* orthorhombic LaZn2 (Imma, #74): r2SCAN longest Zn–neighbour distance in the first coordination sphere 2.823 Å
* monoclinic Mg5AgAuZn5 (Pm, #6), under biaxial strain of -0.5% in the (010) plane: PBEsol longest Zn–neighbour distance in the first coordination sphere 3.115 Å, lattice strain Δd/d_0 of the (010) planes 0.724 %
* MgCdZnO3 (Cm), -1.5% biaxial strain in the (001) plane: PBE longest Zn–neighbour distance in the first coordination sphere 2.030 Å, lattice strain Δd/d_0 of the (001) planes 1.558 %
* MgZn3O4 (Amm2), -3% uniaxial strain along [010]: PBE longest Zn–neighbour distance in the first coordination sphere 2.047 Å, average transverse strain 0.873 %
* monoclinic Cd2SnZnO4 (Pm, #6), under biaxial strain of +2.4% in the (001) plane: r2SCAN+D3(BJ) longest Zn–neighbour distance in the first coordination sphere 2.054 Å, lattice strain Δd/d_0 of the (001) planes -3.487 %
* monoclinic ordered Pb3Cd0.5Zn0.5Se4 (P2/m, #10), under biaxial strain of -3% in the (001) plane: PBE longest Zn–neighbour distance in the first coordination sphere 2.578 Å, lattice strain Δd/d_0 of the (001) planes 2.613 %
* monoclinic Na6ZnSn2 (C2/m, #12), under biaxial strain of +3.6% in the (010) plane: PBEsol longest Zn–neighbour distance in the first coordination sphere 2.595 Å, lattice strain Δd/d_0 of the (010) planes -1.243 %
* monoclinic ordered Mg0.375Zn0.625O (Cm, #8), under biaxial strain of -0.75% in the (100) plane: PBEsol longest Zn–neighbour distance in the first coordination sphere 1.988 Å, lattice strain Δd/d_0 of the (100) planes 0.811 %
* orthorhombic ordered Mg0.25Cd0.25Zn0.5O (Amm2, #38), under uniaxial strain of +2% in the [100] direction: PBE longest Zn–neighbour distance in the first coordination sphere 2.075 Å, average transverse strain -0.858 %
* monoclinic ordered Cd0.5Zn0.5WO4 (P2, #3), under uniaxial strain of +2.4% in the [100] direction: PBEsol longest Zn–neighbour distance in the first coordination sphere 2.316 Å, average transverse strain -0.818 %
* orthorhombic ZnSiN2, under uniaxial strain of -0.75% in the [100] direction: PBEsol longest Zn–neighbour distance in the first coordination sphere 2.042 Å, average transverse strain 0.184 %
* MgZn2O3 (Cmc21), -3% uniaxial strain along [010]: PBEsol longest Zn–neighbour distance in the first coordination sphere 1.983 Å, average transverse strain 1.078 %
* monoclinic ordered Mg0.5Zn0.5O (Cm, #8), under uniaxial strain of -2% in the [100] direction: PBE longest Zn–neighbour distance in the first coordination sphere 2.015 Å, average transverse strain 0.627 %
* monoclinic ordered Mg0.25Cd0.5Zn0.25O (Cm, #8), 10 GPa: PBEsol longest Zn–neighbour distance in the first coordination sphere 1.979 Å, relative volume change -7.477 %
* monoclinic Mo2Re2ZnAl (Cm, #8), under biaxial strain of +3.6% in the (100) plane: PBEsol longest Zn–neighbour distance in the first coordination sphere 3.294 Å, lattice strain Δd/d_0 of the (100) planes -3.891 %
* monoclinic ordered Mg0.5Zn0.5SiN2 (Pc, #7), under biaxial strain of -1% in the (001) plane: PBE longest Zn–neighbour distance in the first coordination sphere 2.095 Å, lattice strain Δd/d_0 of the (001) planes 0.773 %